* YRhAu2 (space group I4/mmm): GGA-PBEsol electrical resistivity at 300 K 13.8 μΩ cm